formula & symmetry & system & method & result & measured \\
\hline
rhombohedral ordered Hg$_{0.5}$Zn$_{0.5}$Te & R3m & - & DFT-LDA & unit-cell parameter a 4.403 angstrom; c 21.64 angstrom; density 7.146 g/cc; mean NN distance 2.654 angstrom & - \\
monoclinic MoW$_6$N$_7$ & Cm & +1% axial strain in the [010] direction & DFT (PBE) & unit-cell parameter a 7.613 angstrom; b 2.896 angstrom; c 13.17 angstrom; density 14.83 g/cc; mean NN distance 2.179 angstrom; shortest bond length from N to its first coordination sphere 2.146 angstrom & - \\
monoclinic V$_2$FeAuO$_8$ & P2$_1$/m & - & PBE+U & unit-cell parameter a 6.546 angstrom; b 3.794 angstrom; c 12.25 angstrom; ∠(a, c) of the conventional cell 105.5 degrees & - \\
cuprite Cu$_2$O & - & at 6 GPa & DFT (PBEsol) & unit-cell parameter a 4.173 angstrom; density 6.537 g/cc; mean NN distance 1.807 angstrom; shortest bond length from Cu to its first coordination sphere 1.807 angstrom; longest Cu bond length in the first coordination shell 1.807 angstrom & Cu2O (Pn-3m) at ambient pressure: a = 4.27 Å; Cu2O (cubic, Pn-3m) at ambient pressure: density = 6 g/cm³ \\
trigonal SnCuAu$_2$ & P3m1 & at 8 GPa & DFT (r2SCAN) & unit-cell parameter a 3.018 angstrom; c 25.94 angstrom; density 14.02 g/cc; mean NN distance 2.687 angstrom; average Au-site bond length (first coordination sphere) 2.881 angstrom & - \\
tetragonal ordered Sc$_{0.6}$In$_{0.4}$N & I4/mmm & +3% equibiaxial strain in (001) & DFT (PBEsol) & unit-cell parameter a 3.299 angstrom; c 22.37 angstrom; density 5.928 g/cc; mean NN distance 2.213 angstrom; shortest bond length from N to its first coordination sphere 2.157 angstrom; longest N bond length in the first coordination shell 2.333 angstrom & - \\
Sb2S2Te & I4/mmm & at 3 GPa & DFT (r2SCAN) & unit-cell parameter a 4.441 angstrom; c 12.35 angstrom; density 5.934 g/cc; mean NN distance 2.820 angstrom; shortest bond length from Te to its first coordination sphere 3.556 angstrom; longest Te bond length in the first coordination shell 3.803 angstrom & - \\
AsNbO4 & Pmn21 & +2.4% uniaxial strain along [001] & PBE+D3(BJ) & unit-cell parameter a 3.929 angstrom; b 7.259 angstrom; c 6.386 angstrom; density 4.227 g/cc; mean NN distance 1.855 angstrom; shortest bond length from O to its first coordination sphere 1.758 angstrom & - \\